- BiTeU (P4/nmm), biaxial ε_∥ = +1%, (001) plane: DFT-r2SCAN N(E) within ~0.2 eV of E_F 0.806 states/eV per atom, spin polarization ratio near the Fermi energy 78.65 %, maximum local spin moment 2.722 μ_B, strain-induced change in total energy 2.821 meV per atom, average in-plane stress (tensile positive) 1.377 GPa
- tetragonal RhTi, biaxial ε_∥ = -1%, (001) plane: GW (G0W0@PBEsol) N(E) within ~0.2 eV of E_F 1.028 states/eV per atom, avg. Fermi velocity v_F 3.813 10⁵ m/s
- Mn2S4Ta (C2/m): DFT-PBEsol N(E) within ~0.2 eV of E_F 0.699 states/eV per atom, spin polarization ratio near the Fermi energy -22.17 %, maximum local spin moment 2.252 μ_B
- FeMn2Ni3 (P4/mmm): DFT-PBEsol N(E) within ~0.2 eV of E_F 1.205 states/eV per atom, spin polarization ratio near the Fermi energy 31.84 %, maximum local spin moment 2.441 μ_B, E_MAE (easy axis > 0) 0.017 meV per atom, magneto-crystalline anisotropy energy (MAE) per volume (positive values favour an easy axis) 0.263 MJ/m³, μ_orb of the most magnetic element 0.053 μ_B
- CoGa5Lu (P4/mmm), under uniaxial strain of +1.6% in the [110] direction: OFR2 N(E) within ~0.2 eV of E_F 0.279 states/eV per atom
- CuNiTiW (Pm): EV93 N(E) within ~0.2 eV of E_F 0.661 states/eV per atom
- CCoMgRu2 (P4/mmm): DFT (LDA) N(E) within ~0.2 eV of E_F 1.008 states/eV per atom
- BaPt2SrZn3 (Cm): HSEsol N(E) within ~0.2 eV of E_F 0.361 states/eV per atom
- Al5Co2Ni (I4mm), under uniaxial strain of +2.4% in the [100] direction: r²SCAN+rVV10 N(E) within ~0.2 eV of E_F 0.451 states/eV per atom
- RuTa7 (Im-3m): DFT-r2SCAN N(E) within ~0.2 eV of E_F 1.064 states/eV per atom, Voigt–Reuss–Hill shear modulus 50.51 GPa, Hill-averaged Young's modulus 140.5 GPa, elastic stiffness c11 297.1 GPa, elastic stiffness c12 173.8 GPa, elastic stiffness c44 44.19 GPa
- AlAs3In3N (P3m1), lattice fixed to that of Ga3AlNAs3: DFT (LDA) N(E) within ~0.2 eV of E_F 0.086 states/eV per atom
- Rb2SSb2Sc2 (I4/mmm), lattice fixed to that of Rb2Sc2Bi2S: WC N(E) within ~0.2 eV of E_F 0.280 states/eV per atom
- Pd4Pt3Sn (C2/m): r²SCAN+rVV10 N(E) within ~0.2 eV of E_F 0.950 states/eV per atom
- NiSi (C2/m), lattice fixed to that of NiGe: DFT-HSE06 N(E) within ~0.2 eV of E_F 0.243 states/eV per atom
- Au2CNRh2Sr4 (I4/mmm): OFR2 N(E) within ~0.2 eV of E_F 0.313 states/eV per atom
- Ag3Bi2 (C2/m): DFT-r2SCAN N(E) within ~0.2 eV of E_F 0.364 states/eV per atom
- Cr8Ir (I4/mmm), -3% uniaxial strain along [001]: AM05 N(E) within ~0.2 eV of E_F 1.051 states/eV per atom
- SiSnZr3 (Cmmm): DFT (LDA) N(E) within ~0.2 eV of E_F 0.792 states/eV per atom
- D019 Co3W, biaxial ε_∥ = +2.4%, (0001) plane: optB86b-vdW N(E) within ~0.2 eV of E_F 0.795 states/eV per atom, spin polarization ratio near the Fermi energy -10.11 %, maximum local spin moment 0.298 μ_B
- AlNi4U (F-43m), biaxial ε_∥ = +2%, (001) plane: BEEF-vdW (remark: doubtful: the average over energy may be far from the value at the Fermi level itself, and can even change the other way) N(E) within ~0.2 eV of E_F 1.712 states/eV per atom
- CoCu5 (P2/m): optB88-vdW+SOC N(E) within ~0.2 eV of E_F 0.524 states/eV per atom, maximum local spin moment 1.234 μ_B, magnitude of the largest atomic orbital magnetic moment 0.067 μ_B
- Au4GeLi4 (I4/mmm): DFT-r2SCAN N(E) within ~0.2 eV of E_F 0.295 states/eV per atom
- As2Au5Sn (Immm): DFT-PBEsol N(E) within ~0.2 eV of E_F 0.367 states/eV per atom, Voigt–Reuss–Hill shear modulus 12.46 GPa, Hill-averaged Young's modulus 36.06 GPa, ν (Hill average) 0.448, longitudinal sound velocity v_l (polycrystalline) 3.131 km/s, shear sound speed (polycrystalline) 0.964 km/s
- Ba2NiPdSb2 (P-6m2), biaxial ε_∥ = +2.4%, (0001) plane: WC N(E) within ~0.2 eV of E_F 0.919 states/eV per atom, spin polarization ratio near the Fermi energy -23.90 %, maximum local spin moment 0.366 μ_B